Calculated properties

When *SiHF₂ → *SiHF + *F over Mo(111) is calculated with r2SCAN+rVV10//rev-vdW-DF2 (remark: not checked against measurements), the reaction energy at infinite separation of the adsorbed species is 0.02 eV.
When the reaction Ir(Cp)* + H* → Ir* + CpH* on Ir(211) is calculated with RPBE//rev-vdW-DF2 (remark: this method puts whole depositions too far uphill), the reaction energy at infinite separation of the adsorbed species is 0.20 eV.
When the reaction Al(CH3CH(CH2)CH3)(dmap)* → Al(dmap)* + CH3CH(CH2)CH3* on Al/Ni-terminated NiAl(110) (dmap: 1-dimethylamino-2-propoxide) is calculated with RPBE//rev-vdW-DF2 (remark: this method puts whole depositions too far uphill), the reaction energy at infinite separation of the adsorbed species is 0.59 eV.
We ran r2SCAN+rVV10 on the reaction O-H* + Hf(NMe2)4 → O-Hf(NMe2)3* + HNMe2 (Hf(NMe2)4 = tetrakis(dimethylamido)hafnium) at a full inhibitor layer of acetic acid (bound by AcOH + OH* → C2H3O2* + H2O; 3.4 per nm²) on a-WO₃ with 4.1 OH/nm² (W native oxide model) (lateral cell area: 1.46 nm²) (remark: not checked against measurements; may be too low, as electrons probably enter the slab's coarsely sampled conduction band; one patch of a glass that a learned potential made) and found that its reaction energy to the adsorbed products, relative to the separated reactants is -2.07 eV and its ΔE_rxn (separated reactants → separated products) is -1.82 eV.
We ran rev-vdW-DF2//r2SCAN+rVV10 on the reaction O-H* + Ru(tmm)(CO)3 → O-Ru(CO)3(tmm·H)* (Ru(tmm)(CO)3 = tricarbonyl(trimethylenemethane)ruthenium) at a full inhibitor layer of butanethiol (bound by BuSH + OH* → C4H9S* + H2O; 5.2 per nm²), less one molecule per cell, on amorphous InGaZnO4 with 6.9 OH per nm² (1.16 nm² cell) (remark: not checked against measurements; one patch of a glass that a learned potential made; the slab has a lower form) and found that its reaction energy to the adsorbed products, relative to the separated reactants is 2.16 eV.
When the Langmuir–Hinshelwood step acac(a) + N₂H₄(a) → Hacac(a) + NH₂NH(a) over Ru(101̄5) (Hacac: acetylacetone (enol), acac: acetylacetonate) is calculated with optB88-vdW//rev-vdW-DF2 (remark: not checked against measurements), the reaction energy at infinite separation of the adsorbed species is 0.11 eV.
We ran optB88-vdW//rev-vdW-DF2 on the surface reaction SiH₄* + I* → SiH₃* + HI* on the Si-terminated TaSi₂(101̄2) surface (remark: not checked against measurements; the surface itself rearranges) and found that its reaction energy at infinite separation of the adsorbed species is 1.12 eV.
We ran RPBE//rev-vdW-DF2 on CHC* dissociation to C2* and H* on the Mo/N termination of β-Mo₂N(001) (remark: not checked against measurements) and found that its reaction energy at infinite separation of the adsorbed species is 0.23 eV.
We ran optB88-vdW//r2SCAN+rVV10 on the reaction OH* + BuPO3H2 → O2P(OH)Bu* + H2O (BuPO3H2 = butylphosphonic acid) on amorphous Al2O3 with 7.2 OH per nm² (1.11 nm² cell) (remark: not checked against measurements; one patch of a glass that a learned potential made; the path is probably at a poor site; the slab has a lower form) and found that its ΔE, separated reactants → separated products, annealed surface is -1.15 eV.
We ran r2SCAN+rVV10//rev-vdW-DF2 on the reaction CH3CH(CH2)NC(CH3)NCH(CH3)CH3* → CH3CH(CH3)NC(CH3)NC(CH2)CH3* + H* on Al-terminated θ-CuAl2(001) (remark: not checked against measurements) and found that its reaction energy at infinite separation of the adsorbed species is 0.32 eV.
When the reaction cyclo[CH2CH2CH2CH2CH]* → cyclo[CH2CH2CH2CHCH]* + H* on Si-terminated TiSi(210) (axes b < c < a) is calculated with r2SCAN+rVV10//rev-vdW-DF2 (remark: not checked against measurements), the reaction energy at infinite separation of the adsorbed species is 0.21 eV.
When the reaction SiCl3F* → SiCl2F* + Cl* on Si-terminated tetragonal MoSi2(112) is calculated with r2SCAN+rVV10//rev-vdW-DF2 (remark: not checked against measurements), the reaction energy at infinite separation of the adsorbed species is -1.42 eV.
When the TaN(101̄1) surface reaction N(CH₃)₂* → CH₃NCH₂* + H* (ε phase, N-terminated slab) is calculated with r2SCAN+rVV10//rev-vdW-DF2 (remark: not checked against measurements), the reaction energy at infinite separation of the adsorbed species is -1.27 eV.
We ran rev-vdW-DF2 on HCHO* → CH₂* + O* on N/Ti-terminated TiN(100) (remark: not checked against measurements) and found that its reaction energy at infinite separation of the adsorbed species is 0.23 eV.
When the reaction [C2H3O2]* + AlMe3 → Me* + [C2H3O2]AlMe2* (AlMe3 = trimethylaluminium) at a full inhibitor layer of acetic acid (bound by AcOH → C2H3O2* + ½ H2; 6.7 per nm²) on bare Cu(111) (1.48 nm² cell) is calculated with rev-vdW-DF2//r2SCAN+rVV10 (remark: not checked against measurements), the reaction energy to the adsorbed products, relative to the separated reactants is -1.33 eV.
We ran r2SCAN+rVV10 on the reaction Si2Cl6 → Si2Cl6* (between the inhibitors) at a full inhibitor layer of (dimethylamino)trimethylsilane (bound by SiMe3(NMe2) → SiC5H14N* + ½ H2; 2.0 per nm²) on clean (110) surface of tungsten (lateral cell area: 1.48 nm²) (remark: not checked against measurements; other bonds change too; the inhibitors move aside, over an unknown barrier) and found that its reaction energy to the adsorbed products, relative to the separated reactants is -1.87 eV.